Simulation summary

## GeIn2Te4 [R-3m], sheet, 1 layer
rev-vdW-DF2 results
density of states within about 0.2 eV of the Fermi level: 0.261 states/eV per atom

## SnP(100) surface [I4mm], 11.6 Å film
PW91 results
remark: doubtful
density of states within about 0.2 eV of the Fermi level: 0.295 states/eV per atom